- Cs2KAsBr6 (Fm-3m): AFQMC on cohesion (against r²SCAN) AFQMC correction to the cohesive energy 0.08 eV/atom
- ZnIn2GeN4 (I-42m): AFQMC on cohesion (against r²SCAN) AFQMC correction to the cohesive energy 0.11 eV/atom
- ZnIn2Se4 (I-4): AFQMC on cohesion (against r²SCAN+rVV10) AFQMC correction to the cohesive energy -0.10 eV/atom
- Li2BaSiTe4 (I-42m): AFQMC on cohesion (against r²SCAN+rVV10) AFQMC correction to the cohesive energy -0.10 eV/atom
- Sr3SnI2 (Immm): AFQMC on cohesion (against r²SCAN) AFQMC correction to the cohesive energy -0.01 eV/atom
- ordered Mg0.5Zn0.5SiP2 (I-4): AFQMC on cohesion (against r²SCAN) AFQMC correction to the cohesive energy 0.05 eV/atom
- chalcopyrite CuGaTe2 (I-42d): AFQMC on cohesion (against r²SCAN) AFQMC correction to the cohesive energy 0.05 eV/atom
- CaSi6N8 (Imm2): AFQMC on cohesion (against r²SCAN) AFQMC correction to the cohesive energy 0.04 eV/atom
- Mg5Se4S (Immm): AFQMC on cohesion (against r²SCAN) AFQMC correction to the cohesive energy 0.03 eV/atom
- KInTe2 (I4/mcm): AFQMC on cohesion (against r²SCAN+rVV10) AFQMC correction to the cohesive energy -0.12 eV/atom
- PbMg2F6 (P4/mmm): AFQMC on cohesion (against r²SCAN) AFQMC correction to the cohesive energy -0.02 eV/atom
- BaMg2(PO4)2 (P-3): AFQMC on cohesion (against r²SCAN) AFQMC correction to the cohesive energy -0.04 eV/atom
- YTeBr (Pmmn): AFQMC on cohesion (against r²SCAN+rVV10) AFQMC correction to the cohesive energy -0.05 eV/atom
- SnAsSe (C2/m): AFQMC on cohesion (against r²SCAN+rVV10) AFQMC correction to the cohesive energy -0.07 eV/atom
- K3Cu3As2 (R-3m): AFQMC on cohesion (against r²SCAN+rVV10) AFQMC correction to the cohesive energy -0.26 eV/atom
- wurtzite GaN: AFQMC on cohesion (against r²SCAN+rVV10) AFQMC correction to the cohesive energy -0.02 eV/atom
- rock-salt SrTe (Fm-3m): AFQMC on cohesion (against r²SCAN) AFQMC correction to the cohesive energy -0.03 eV/atom
- anti-K2NiF4-type Ba4Bi2O: AFQMC on cohesion (against r²SCAN+rVV10) AFQMC correction to the cohesive energy -0.29 eV/atom
- BaSrAuN (Cmcm): AFQMC on cohesion (against r²SCAN) AFQMC correction to the cohesive energy -0.12 eV/atom
- BaBi2O6 (P-31m): AFQMC on cohesion (against r²SCAN) AFQMC correction to the cohesive energy -0.05 eV/atom
- TeO3 (R-3c): AFQMC on cohesion (against r²SCAN) AFQMC correction to the cohesive energy -0.07 eV/atom
- hexagonal ZnTe (P6_3mc): AFQMC on cohesion (against r²SCAN) AFQMC correction to the cohesive energy 0.03 eV/atom
- Ag2MgSnS4 (P-42m): AFQMC on cohesion (against r²SCAN) AFQMC correction to the cohesive energy 0.05 eV/atom
- Ag2GeTeO6 (R3): AFQMC on cohesion (against r²SCAN) AFQMC correction to the cohesive energy -0.02 eV/atom